Simulation summary

Task: estimate the Boltzmann equation in r2SCAN result for PtCo2Rb2Te6 in No. 162 (temperature: 300).
Answer: mean lattice thermal conductivity in r2SCAN at 300 K 1.76 W/(m K), lattice thermal conductivity in its worst direction at 300 K by the Boltzmann equation in r2SCAN 0.66 W/(m K), ratio of the best direction's lattice thermal conductivity to the worst's at 300 K by the Boltzmann equation in r2SCAN 3.52, mean width of the phonons, as a share of their frequency, at 300 K by the Boltzmann equation in r2SCAN 1.80 % and share of the lattice thermal conductivity that is tunnelling between modes at 300 K by the Boltzmann equation in r2SCAN 6.00 %

Q: What does r2SCAN+rVV10 give for chalcopyrite ZnSiP2?
A: The net moment is 0.0 μB/atom.